Simulation summary

rev-vdW-DF2//r2SCAN+rVV10 run on α-cristobalite SiO2(101) with 4.9 single silanols per nm², reaction O-Co(C5H5)* + HCOOH → O-Co(O2CH)* + CpH (co-reactant's ligand exchange; following O-H* + CoCp2 → O-Co(C5H5)* + CpH; the grafted Co is bonded to one O and one OH of the surface), 1.63 nm² cell (remark: r2SCAN+rVV10 missed its lab check on barriers; a lower path may exist; a spin crossing wasn't calculated; the reference surface isn't in its lowest form) finished: activation energy of the reverse reaction starting from the adsorbed products = 0.19 eV
r2SCAN+rVV10 run on a C dangling bond (backed by three Si, a C adatom over a second-layer C) near the interface of SiO2 on the polar faces of 4H-SiC, 0.5 Å into the amorphous SiO2 from interface 1, the Si face, (0001), of 4H-SiC against SiO2, total charge 0, reaction: C• + HF → C-F + H (remark: one path at one site in one model; a route with other bond changes is lower; the released atom ends up bonded, not free; an end point may not be fully relaxed; the climb out of an intermediate well exceeds this barrier; more than one step, with one saddle converged; not checked against measurements) finished: reverse energy barrier = 1.91 eV